Simulation summary

SrCu2Sn2Bi4 [P21/m] / r2SCAN / calculated band gap 0.0 eV
Rb4Ba6Ni5Ir5O30 [R-3m] / r2SCAN / volume 14 Å³ per atom
Cr2CN [P63/mmc], (10-12) surface / r2SCAN / surface energy 2.0 J/m²
CrNb8VO7 [P4/mmm] / r2SCAN / formation energy -1.8 eV per atom